Relaxed structures from a DFT study of chd adsorbed on Mo(110) precovered with 8.0 Cl per nm²

They can include metastable forms and reference structures, such as a clean host or a free molecule. Learned potentials proposed many of the starting structures, and made any amorphous part.

A slab (C6Cl9H8Mo64), relaxed in rev-vdW-DF2 with the first 32 atoms held:
87
Lattice="10.9074 0 0 -3.6358 10.2836 0 0 0 27.5" pbc="T T F"
Mo 0 0 6
Mo 2.727 0 6
Mo 5.454 0 6
Mo 8.181 0 6
Mo -0.909 2.571 6
Mo 1.818 2.571 6
Mo 4.545 2.571 6
Mo 7.272 2.571 6
Mo -1.818 5.142 6
Mo 0.909 5.142 6
Mo 3.636 5.142 6
Mo 6.363 5.142 6
Mo -2.727 7.713 6
Mo 0 7.713 6
Mo 2.727 7.713 6
Mo 5.454 7.713 6
Mo 0.909 1.285 8.226
Mo 3.636 1.285 8.226
Mo 6.363 1.285 8.226
Mo 9.089 1.285 8.226
Mo 0 3.856 8.226
Mo 2.727 3.856 8.226
Mo 5.454 3.856 8.226
Mo 8.181 3.856 8.226
Mo -0.909 6.427 8.226
Mo 1.818 6.427 8.226
Mo 4.545 6.427 8.226
Mo 7.272 6.427 8.226
Mo -1.818 8.998 8.226
Mo 0.909 8.998 8.226
Mo 3.636 8.998 8.226
Mo 6.363 8.998 8.226
Mo 1.817 2.572 10.446
Mo 6.349 5.15 10.441
Mo 2.738 7.702 10.444
Mo 8.17 7.724 10.442
Mo 4.559 10.276 10.445
Mo 2.729 0.004 10.457
Mo 5.429 0.017 10.481
Mo -0.908 2.578 10.455
Mo 4.543 2.567 10.457
Mo 7.272 2.571 10.462
Mo -1.794 5.125 10.481
Mo 0.905 5.14 10.458
Mo 3.648 5.161 10.459
Mo 0 7.713 10.462
Mo 5.453 7.713 10.546
Mo 7.258 10.266 10.459
Mo 6.394 1.249 12.538
Mo 0.931 1.325 12.527
Mo 2.698 3.822 12.526
Mo 8.148 3.894 12.539
Mo -0.956 6.446 12.539
Mo 0.954 8.981 12.54
Mo 9.122 1.31 12.668
Mo 5.421 3.84 12.663
Mo 1.808 6.394 12.668
Mo 4.511 6.375 12.657
Mo 7.333 6.384 12.684
Mo -1.811 9.037 12.665
Mo 3.567 9.042 12.687
Mo 6.401 9.046 12.654
Mo 3.573 1.325 12.915
Mo 0.053 3.817 12.93
Cl 5.351 2.116 14.592
Cl 1.812 2.576 14.61
Cl 9.177 3.037 14.609
Cl 5.842 5.454 14.594
Cl 0.196 5.761 14.61
Cl 3.208 7.311 14.593
Cl 7.707 8.104 14.592
Cl -0.206 9.671 14.607
Cl 5.075 9.97 14.569
H 2.392 9.741 16.203
C 2.372 9.682 17.312
H 4.715 1.145 17.39
H 1.606 8.931 17.561
C 6.761 1.747 17.747
H 6.539 2.813 17.655
C 8.034 1.312 17.824
H 8.866 2.019 17.779
C 3.734 9.252 17.785
C 5.625 0.768 17.882
H 3.958 8.186 17.869
C 4.687 10.178 18.008
H 5.698 9.878 18.295
H 5.374 0.667 18.958

A slab (C6Cl9H8Mo64), relaxed in rev-vdW-DF2 with the first 32 atoms held:
87
Lattice="10.9074 0 0 -3.6358 10.2836 0 0 0 27.5" pbc="T T F"
Mo 0 0 6
Mo 2.727 0 6
Mo 5.454 0 6
Mo 8.181 0 6
Mo -0.909 2.571 6
Mo 1.818 2.571 6
Mo 4.545 2.571 6
Mo 7.272 2.571 6
Mo -1.818 5.142 6
Mo 0.909 5.142 6
Mo 3.636 5.142 6
Mo 6.363 5.142 6
Mo -2.727 7.713 6
Mo 0 7.713 6
Mo 2.727 7.713 6
Mo 5.454 7.713 6
Mo 0.909 1.285 8.226
Mo 3.636 1.285 8.226
Mo 6.363 1.285 8.226
Mo 9.089 1.285 8.226
Mo 0 3.856 8.226
Mo 2.727 3.856 8.226
Mo 5.454 3.856 8.226
Mo 8.181 3.856 8.226
Mo -0.909 6.427 8.226
Mo 1.818 6.427 8.226
Mo 4.545 6.427 8.226
Mo 7.272 6.427 8.226
Mo -1.818 8.998 8.226
Mo 0.909 8.998 8.226
Mo 3.636 8.998 8.226
Mo 6.363 8.998 8.226
Mo 1.819 2.571 10.446
Mo 6.349 5.149 10.444
Mo 2.739 7.702 10.441
Mo 8.168 7.724 10.443
Mo 4.558 10.277 10.442
Mo 2.732 0.003 10.457
Mo 5.43 0.017 10.482
Mo -0.906 2.575 10.456
Mo 4.544 2.567 10.458
Mo 7.272 2.571 10.462
Mo -1.793 5.125 10.481
Mo 0.906 5.139 10.458
Mo 3.65 5.161 10.459
Mo 0 7.713 10.461
Mo 5.454 7.713 10.546
Mo 7.259 10.265 10.458
Mo 6.396 1.248 12.539
Mo 0.937 1.32 12.528
Mo 2.705 3.817 12.527
Mo 8.149 3.894 12.539
Mo -0.957 6.447 12.537
Mo 0.956 8.98 12.539
Mo 9.125 1.308 12.666
Mo 5.423 3.836 12.668
Mo 1.811 6.391 12.664
Mo 4.507 6.378 12.658
Mo 7.335 6.38 12.684
Mo -1.806 9.037 12.666
Mo 3.572 9.041 12.684
Mo 6.396 9.05 12.654
Mo 3.581 1.324 12.926
Mo 0.058 3.812 12.918
Cl 5.366 2.106 14.61
Cl 1.817 2.572 14.61
Cl 9.184 3.03 14.607
Cl 5.831 5.462 14.596
Cl 0.211 5.751 14.581
Cl 3.196 7.324 14.594
Cl 7.705 8.11 14.578
Cl -0.197 9.669 14.608
Cl 5.069 9.969 14.591
H 8.466 5.454 16.255
C 8.49 5.443 17.366
H 7.259 7.234 17.422
H -1.762 8.847 17.532
H 0.543 7.98 17.595
H 7.712 4.73 17.678
C -0.309 7.306 17.709
C -1.57 7.779 17.665
C -1.051 4.987 17.803
H -0.861 3.919 17.931
C -0.06 5.888 17.948
C 8.177 6.847 17.891
H 0.951 5.567 18.212
H 7.971 6.801 18.98

A slab (C6Cl9H8Mo64), relaxed in rev-vdW-DF2 with the first 32 atoms held:
87
Lattice="10.9074 0 0 -3.6358 10.2836 0 0 0 27.5" pbc="T T F"
Mo 0 0 6
Mo 2.727 0 6
Mo 5.454 0 6
Mo 8.181 0 6
Mo -0.909 2.571 6
Mo 1.818 2.571 6
Mo 4.545 2.571 6
Mo 7.272 2.571 6
Mo -1.818 5.142 6
Mo 0.909 5.142 6
Mo 3.636 5.142 6
Mo 6.363 5.142 6
Mo -2.727 7.713 6
Mo 0 7.713 6
Mo 2.727 7.713 6
Mo 5.454 7.713 6
Mo 0.909 1.285 8.226
Mo 3.636 1.285 8.226
Mo 6.363 1.285 8.226
Mo 9.089 1.285 8.226
Mo 0 3.856 8.226
Mo 2.727 3.856 8.226
Mo 5.454 3.856 8.226
Mo 8.181 3.856 8.226
Mo -0.909 6.427 8.226
Mo 1.818 6.427 8.226
Mo 4.545 6.427 8.226
Mo 7.272 6.427 8.226
Mo -1.818 8.998 8.226
Mo 0.909 8.998 8.226
Mo 3.636 8.998 8.226
Mo 6.363 8.998 8.226
Mo 1.819 2.57 10.446
Mo 6.349 5.149 10.444
Mo 2.739 7.702 10.441
Mo 8.168 7.724 10.443
Mo 4.559 10.277 10.443
Mo 2.732 0.003 10.457
Mo 5.43 0.017 10.482
Mo -0.906 2.574 10.456
Mo 4.544 2.567 10.458
Mo 7.272 2.571 10.462
Mo -1.794 5.125 10.48
Mo 0.906 5.138 10.457
Mo 3.65 5.16 10.459
Mo 0 7.713 10.461
Mo 5.454 7.713 10.546
Mo 7.259 10.264 10.458
Mo 6.396 1.248 12.539
Mo 0.938 1.319 12.528
Mo 2.705 3.816 12.527
Mo 8.149 3.894 12.539
Mo -0.958 6.447 12.536
Mo 0.956 8.98 12.539
Mo 9.125 1.307 12.666
Mo 5.423 3.836 12.668
Mo 1.811 6.39 12.663
Mo 4.507 6.377 12.659
Mo 7.335 6.38 12.685
Mo -1.807 9.036 12.667
Mo 3.572 9.041 12.684
Mo 6.397 9.049 12.655
Mo 3.581 1.324 12.926
Mo 0.058 3.811 12.917
Cl 5.366 2.105 14.611
Cl 1.816 2.573 14.609
Cl 9.185 3.028 14.604
Cl 5.83 5.461 14.595
Cl 0.21 5.749 14.577
Cl 3.195 7.323 14.595
Cl 7.707 8.11 14.585
Cl -0.195 9.667 14.609
Cl 5.068 9.968 14.59
H 8.483 5.465 16.239
C 8.506 5.417 17.349
H 7.452 7.316 17.465
H 7.663 4.772 17.642
H -1.423 8.737 17.62
C -0.125 7.059 17.748
C -1.334 7.652 17.719
H 0.789 7.652 17.653
C -1.085 4.819 17.769
H -0.998 3.734 17.865
C -0.012 5.616 17.941
C 8.328 6.828 17.919
H 0.963 5.192 18.193
H 8.119 6.767 19.007

A slab (C6Cl9H8Mo64), relaxed in rev-vdW-DF2 with the first 32 atoms held:
87
Lattice="10.9074 0 0 -3.6358 10.2836 0 0 0 27.5" pbc="T T F"
Mo 0 0 6
Mo 2.727 0 6
Mo 5.454 0 6
Mo 8.181 0 6
Mo -0.909 2.571 6
Mo 1.818 2.571 6
Mo 4.545 2.571 6
Mo 7.272 2.571 6
Mo -1.818 5.142 6
Mo 0.909 5.142 6
Mo 3.636 5.142 6
Mo 6.363 5.142 6
Mo -2.727 7.713 6
Mo 0 7.713 6
Mo 2.727 7.713 6
Mo 5.454 7.713 6
Mo 0.909 1.285 8.226
Mo 3.636 1.285 8.226
Mo 6.363 1.285 8.226
Mo 9.089 1.285 8.226
Mo 0 3.856 8.226
Mo 2.727 3.856 8.226
Mo 5.454 3.856 8.226
Mo 8.181 3.856 8.226
Mo -0.909 6.427 8.226
Mo 1.818 6.427 8.226
Mo 4.545 6.427 8.226
Mo 7.272 6.427 8.226
Mo -1.818 8.998 8.226
Mo 0.909 8.998 8.226
Mo 3.636 8.998 8.226
Mo 6.363 8.998 8.226
Mo 1.817 2.572 10.446
Mo 6.35 5.149 10.441
Mo 2.738 7.702 10.444
Mo 8.17 7.723 10.441
Mo 4.559 10.276 10.445
Mo 2.73 0.004 10.457
Mo 5.429 0.017 10.481
Mo -0.908 2.577 10.455
Mo 4.543 2.567 10.457
Mo 7.272 2.571 10.462
Mo -1.794 5.125 10.481
Mo 0.905 5.139 10.458
Mo 3.648 5.161 10.459
Mo 0 7.713 10.462
Mo 5.453 7.713 10.546
Mo 7.258 10.266 10.459
Mo 6.394 1.248 12.539
Mo 0.931 1.324 12.528
Mo 2.698 3.821 12.527
Mo 8.148 3.894 12.539
Mo -0.955 6.446 12.539
Mo 0.955 8.981 12.54
Mo 9.122 1.31 12.668
Mo 5.421 3.838 12.663
Mo 1.809 6.393 12.667
Mo 4.512 6.374 12.656
Mo 7.334 6.384 12.684
Mo -1.811 9.037 12.666
Mo 3.567 9.041 12.685
Mo 6.401 9.045 12.653
Mo 3.574 1.325 12.919
Mo 0.053 3.817 12.926
Cl 5.355 2.113 14.597
Cl 1.819 2.57 14.61
Cl 9.18 3.036 14.609
Cl 5.843 5.454 14.593
Cl 0.197 5.76 14.609
Cl 3.209 7.309 14.59
Cl 7.707 8.105 14.592
Cl -0.203 9.669 14.609
Cl 5.074 9.969 14.565
H 2.419 9.669 16.226
C 2.419 9.624 17.336
H 4.885 1.171 17.42
H 6.824 2.713 17.615
H 1.61 8.93 17.61
C 6.975 1.636 17.722
H 9.094 1.765 17.714
C 8.217 1.117 17.785
C 3.759 9.108 17.788
C 5.778 0.739 17.896
H 3.911 8.03 17.881
C 4.777 9.968 17.984
H 5.769 9.603 18.257
H 5.548 0.667 18.979

A slab (C6Cl9H8Mo64), relaxed in rev-vdW-DF2 with the first 32 atoms held:
87
Lattice="10.9074 0 0 -3.6358 10.2836 0 0 0 27.5" pbc="T T F"
Mo 0 0 6
Mo 2.727 0 6
Mo 5.454 0 6
Mo 8.181 0 6
Mo -0.909 2.571 6
Mo 1.818 2.571 6
Mo 4.545 2.571 6
Mo 7.272 2.571 6
Mo -1.818 5.142 6
Mo 0.909 5.142 6
Mo 3.636 5.142 6
Mo 6.363 5.142 6
Mo -2.727 7.713 6
Mo 0 7.713 6
Mo 2.727 7.713 6
Mo 5.454 7.713 6
Mo 0.909 1.285 8.226
Mo 3.636 1.285 8.226
Mo 6.363 1.285 8.226
Mo 9.089 1.285 8.226
Mo 0 3.856 8.226
Mo 2.727 3.856 8.226
Mo 5.454 3.856 8.226
Mo 8.181 3.856 8.226
Mo -0.909 6.427 8.226
Mo 1.818 6.427 8.226
Mo 4.545 6.427 8.226
Mo 7.272 6.427 8.226
Mo -1.818 8.998 8.226
Mo 0.909 8.998 8.226
Mo 3.636 8.998 8.226
Mo 6.363 8.998 8.226
Mo 1.817 2.571 10.447
Mo 6.35 5.149 10.443
Mo 2.737 7.701 10.442
Mo 8.17 7.723 10.443
Mo 4.559 10.277 10.445
Mo 2.73 0.003 10.458
Mo 5.429 0.017 10.482
Mo -0.908 2.577 10.456
Mo 4.543 2.567 10.458
Mo 7.272 2.571 10.462
Mo -1.794 5.125 10.481
Mo 0.904 5.138 10.457
Mo 3.648 5.16 10.459
Mo -0.001 7.713 10.461
Mo 5.453 7.713 10.544
Mo 7.259 10.265 10.458
Mo 6.392 1.25 12.539
Mo 0.933 1.322 12.528
Mo 2.699 3.819 12.528
Mo 8.149 3.894 12.54
Mo -0.957 6.445 12.539
Mo 0.954 8.981 12.54
Mo 9.123 1.311 12.666
Mo 5.422 3.837 12.666
Mo 1.806 6.39 12.663
Mo 4.51 6.374 12.655
Mo 7.333 6.383 12.685
Mo -1.81 9.036 12.667
Mo 3.567 9.041 12.683
Mo 6.402 9.044 12.652
Mo 3.576 1.323 12.923
Mo 0.053 3.814 12.928
Cl 5.357 2.112 14.605
Cl 1.815 2.571 14.61
Cl 9.179 3.034 14.612
Cl 5.835 5.459 14.596
Cl 0.196 5.758 14.609
Cl 3.197 7.318 14.579
Cl 7.706 8.105 14.596
Cl -0.195 9.666 14.612
Cl 5.069 9.965 14.559
H 4.934 8.22 16.922
H 7.308 1.953 17.127
H 5.414 0.29 17.188
C 2.789 10.239 17.431
C 7.497 0.944 17.503
H 2.253 8.187 17.53
C 3.048 8.931 17.626
C 4.455 8.466 17.893
C 8.689 0.624 18.041
H 9.48 1.372 18.127
H 4.455 7.529 18.47
H 6.348 9.271 18.597
C 5.279 9.536 18.619
H 4.993 9.561 19.691

A slab (C6Cl9H8Mo64), relaxed in rev-vdW-DF2 with the first 32 atoms held:
87
Lattice="10.9074 0 0 -3.6358 10.2836 0 0 0 27.5" pbc="T T F"
Mo 0 0 6
Mo 2.727 0 6
Mo 5.454 0 6
Mo 8.181 0 6
Mo -0.909 2.571 6
Mo 1.818 2.571 6
Mo 4.545 2.571 6
Mo 7.272 2.571 6
Mo -1.818 5.142 6
Mo 0.909 5.142 6
Mo 3.636 5.142 6
Mo 6.363 5.142 6
Mo -2.727 7.713 6
Mo 0 7.713 6
Mo 2.727 7.713 6
Mo 5.454 7.713 6
Mo 0.909 1.285 8.226
Mo 3.636 1.285 8.226
Mo 6.363 1.285 8.226
Mo 9.089 1.285 8.226
Mo 0 3.856 8.226
Mo 2.727 3.856 8.226
Mo 5.454 3.856 8.226
Mo 8.181 3.856 8.226
Mo -0.909 6.427 8.226
Mo 1.818 6.427 8.226
Mo 4.545 6.427 8.226
Mo 7.272 6.427 8.226
Mo -1.818 8.998 8.226
Mo 0.909 8.998 8.226
Mo 3.636 8.998 8.226
Mo 6.363 8.998 8.226
Mo 5.439 0.003 10.448
Mo 4.532 2.58 10.383
Mo 5.467 7.712 10.429
Mo -3.629 10.277 10.439
Mo 1.824 2.574 10.465
Mo 7.26 2.581 10.455
Mo 9.969 2.601 10.483
Mo 0.921 5.13 10.539
Mo 3.639 5.132 10.463
Mo 6.39 5.15 10.453
Mo 9.073 5.154 10.479
Mo -0.02 7.723 10.482
Mo 2.698 7.72 10.468
Mo 8.153 7.742 10.461
Mo -0.9 10.257 10.457
Mo 4.561 10.279 10.497
Mo 3.685 1.344 12.544
Mo 0.841 1.355 12.539
Mo 4.472 6.474 12.549
Mo 3.676 8.948 12.549
Mo 6.351 1.29 12.613
Mo 9.125 1.254 12.581
Mo -0.009 3.847 12.634
Mo 5.413 3.785 12.551
Mo 1.823 6.423 12.63
Mo -1.036 6.524 12.649
Mo 7.214 6.5 12.644
Mo -1.941 9.027 12.719
Mo 0.9 8.999 12.732
Mo 8.143 3.87 12.761
Mo 2.732 3.853 12.886
Mo 6.354 8.986 12.979
Cl -0.419 10.127 14.434
Cl 6.622 4.808 14.463
Cl 7.884 2.075 14.575
Cl 1.15 2.832 14.64
Cl 4.284 2.764 14.609
Cl -1.231 4.765 14.576
Cl 3.204 5.718 14.633
Cl 0.521 7.249 14.576
Cl 2.525 9.775 14.553
C -3.162 9.732 14.842
H 1.008 0.396 14.92
C 6.169 7.629 14.998
C 6.32 10.031 14.98
H 5.465 6.807 15.109
C 5.509 8.894 15.136
H 9.64 0.743 15.281
H 8.144 6.727 15.265
H 4.463 8.953 15.414
C 7.47 7.431 15.773
C -2.721 8.754 15.947
H -1.634 8.604 15.976
H 7.226 6.969 16.748
H -2.999 9.221 16.91
